Calculated properties

Formula  Space group  Case  Functional  Remark  Result
Sr3In3Ge2NbO14  P321  -  HSE06+BSE  -  binding energy of the first direct exciton 0.691 eV; excitation energy of the lowest-lying bright excitonic state 3.804 eV; index of refraction at 589 nm (excitons included) 2.009
2H-CuAlO2  P63/mmc  -  G0W0+BSE  doubtful: the reference from which the result counts may be unsound  binding energy of the first direct exciton 0.565 eV
C5H10N2O2  C2/c  -  HSE06+BSE  -  binding energy of the first direct exciton 1.423 eV; excitation energy of the lowest-lying bright excitonic state 5.484 eV; index of refraction at 589 nm (excitons included) 1.648
Ca2AuO2Cl  R-3m  +1% isotropic strain within the (0001) plane  HSE06+BSE  -  binding energy of the first direct exciton 0.726 eV; excitation energy of the lowest-lying bright excitonic state 3.405 eV; index of refraction at 589 nm (excitons included) 2.200